Within PBEsol on HSE06 geometries, the F–S complex (F_i–S_O) in quartz (silica) [P3221] (charge 0, spin 1/2, about C1 symmetry, nucleus: O with 2 Si at 1.61 to 1.62 Å, 3.19 Å from the atom with the most spin) is found to have an isotropic ¹⁷O hyperfine coupling a of -5.60 MHz, an axial ¹⁷O hyperfine coupling b (A∥ = a + 2b) of -1.79 MHz, a quadrupole coupling eQVzz/h of ¹⁷O of -5.17 MHz and a net spin on the atom (in its Voronoi cell) of 0.015 electrons. Within r2SCAN on HSE06 geometries, Ge on Al's site next to Si on Al's site in alpha-Al2O3 [R-3c] (charge +1, spin 1/2, about C1 symmetry, nucleus: O with 3 Al at 1.85 to 1.98 Å and 1 Ge at 1.95 Å, 1.95 Å from the atom with the most spin) (remark: this charge is never the stable one) is found to have a quadrupole coupling eQVzz/h of ¹⁷O of 2.72 MHz and a net spin on the atom (in its Voronoi cell) of 0.127 electrons.